Calculations on SnSi2O6 in C222, no. 21 (-1% uniaxial strain along [010]) with LDA yield an energy relative to the unstrained cell of 0.252 meV/atom and a uniaxial stress, positive in tension of -0.426 GPa.
With PBE+D3(BJ), we obtain for 1T-SnSe2 in P-3m1, no. 164 (-2.25% uniaxial strain along [1-100], other dimensions held) an energy relative to the unstrained cell of 4.393 meV/atom and a uniaxial stress, positive in tension of -2.469 GPa.
With PBE, we obtain for MgZn3O4 in I-42m (+3% biaxial strain in the (100) plane) an energy relative to the unstrained cell of 6.333 meV/atom and a mean in-plane stress, positive in tension of 2.683 GPa.
Calculations on In5GaPAs5 in P3m1, no. 156 (+1.5% biaxial strain in the (0001) plane) with PBEsol yield an energy relative to the unstrained cell of 4.282 meV/atom and a mean in-plane stress, positive in tension of 1.653 GPa.